* PdCoCsF6 (Imma, orthorhombic): HSE06 theoretical electronic band gap 1.9 eV
* C2H16N4O18P2U2 (P-1, triclinic): r2SCAN+rVV10 theoretical electronic band gap 2.9 eV
* K2RuO6H6 (P-1, triclinic): r2SCAN theoretical electronic band gap 0.7 eV
* OsCoPbO6 (P312, trigonal): HSE06 theoretical electronic band gap 0.7 eV